Calculated properties

formula, system, functional, remark, orders of magnitude by which uptake on Cu(111) is faster than on SiO2 at 150 °C, orders of magnitude by which uptake on Cu(111) is faster than on SiO2 at 250 °C, orders of magnitude by which uptake on Cu(111) is faster than on SiO2 at 350 °C
clean Cu(111) surface versus an a-SiO2 surface with 4.1 OH groups per nm², "initial uptake of pentakis(dimethylamido)tantalum with no inhibitor, precursor pressure of 10 Pa", transition-state theory on rev-vdW-DF2//r2SCAN+rVV10 (no better than guessing on published processes), "this method missed its lab check on sticking probabilities; first steps on ideal surfaces, not a film's selectivity; one patch of a glass that a learned potential made; the slab has a lower form; this approach missed its lab check on selectivity; uptake on Cu(111) may be too high", -0.9, -1.8, -2.3